Simulation summary

ordered Mg<sub>0.125</sub>Cd<sub>0.375</sub>Zn<sub>0.5</sub>O (P3m1, No. 156), (0001) biaxial strain, ε = -2% / PBEsol / volume: 13.1 Å³/atom
RuCo (C2/m, No. 12), uniaxial [010] strain of +0.75% / PBE / lattice constant a: 9.363 Å / lattice constant b: 2.667 Å / lattice constant c: 4.460 Å / density: 10.79 g/cm³ / mean distance to the nearest neighbour: 2.538 Å / shortest distance from Co to its first shell of neighbours: 2.519 Å